Calculated properties

According to PET-MAD-S 1.6 (machine-learned potential), a Teᵢ (q = 0) center in Y₈ZnTe₄Se₃ (space group R3̄m, No. 166) (vs. pure elements, 32 atoms/cell) has a formation energy of 0.90 eV.
At the DFT-r2SCAN level, the (110) surface of V2RhPd2 (space group I4/mmm) (7.6 Å film) shows a specific surface energy of 2.40 J m-2.
At the r2SCAN+SOC level, a neutral Pt vacancy (next to 3 Ca and 6 Ge) in CaPtGe (space group P31m) (27-atom cell, from the pure elements) shows a formation energy of 2.30 eV.
According to DFT-PBEsol, Sr2ScZrO6 (space group P21/c) has a minimum optical phonon frequency ω_min at the Γ point (imaginary modes negative) of 83.78 cm^-1.
According to DFT-r2SCAN, ordered ZrFe₄Si₁.₅Ge₀.₅ (space group Amm2, No. 38) has a calculated energy gap of 0.00 eV.
According to rev-vdW-DF2, AlIn₄GaSe₆ (space group Cm, No. 8) has a V/N of 28.2 A^3/atom.
According to MACE-MPA-0 (machine-learned potential), the NbPt₂ (110) surface (space group I4/mmm, No. 139) (11.9 Å thick) has a specific surface energy of 1.72 J m-2.
According to DFT-PBEsol, a Cl_C center (next to 4 Nb and 1 Ta) in ordered Ta₀.₅Nb₀.₅C (space group P3̄m1, No. 164) (substituted fraction x = 1/16) (remark: doubtful) has a substitutional energy of 2.68 eV.
According to DFT-HSE06, Sr₅N₂S₂ (space group C2/m, No. 12) has a calculated minimum direct energy gap of 1.800 eV.
At the DFT-r2SCAN level, Ba₂SrCl₆ (space group Immm, No. 71) shows a calculated minimum direct energy gap of 5.957 eV.
According to DFT-HSE06, the GdGa₂ (101̄1) surface (space group P6/mmm, No. 191) (10.8 Å thick) (remark: doubtful: it includes the strain energy of another functional's geometry) has a specific surface energy of 1.11 J m-2.
According to r2SCAN+SOC, a Se_Ir center in IrO₂ (space group P4₂/mnm, No. 136) (25% Se substitution) has a N(E) within ~0.4 eV of E_F of 0.409 states/eV per atom.